monoclinic HfO2 [P21/c], Si on Hf's site next to a vacancy of O, charge +1, spin 1/2, on the O site with 3 Hf at a mean 2.08 Å, about C1 symmetry, nucleus: Hf with 6 O at 2.02 to 2.24 Å, with the most spin / HSE06 hybrid DFT (remark: hardly checked against measurements for such a metal; this charge is never the stable one; the orbital term is left out, and may be large; the isotropic part lacks core polarization) / smallest-magnitude principal value of the ¹⁷⁷Hf hyperfine tensor 233 MHz / intermediate-magnitude principal value of the ¹⁷⁷Hf hyperfine tensor 238 MHz / principal component of A(¹⁷⁷Hf) with the largest absolute value 282 MHz
tetragonal HfSiO4 (hafnium(IV) silicate) [I41/amd], Vac_O-N_O associate, charge 0, spin 1/2, about Cs symmetry, nucleus: Hf with 6 O at 2.05 to 2.26 Å and 1 N at 2.11 Å, 3.05 Å from the atom with the most spin / HSE06 hybrid DFT (remark: this charge is never the stable one; the isotropic part lacks core polarization) / smallest-magnitude principal value of the ¹⁷⁷Hf hyperfine tensor -13.0 MHz / intermediate-magnitude principal value of the ¹⁷⁷Hf hyperfine tensor -17.0 MHz / principal component of A(¹⁷⁷Hf) with the largest absolute value -17.6 MHz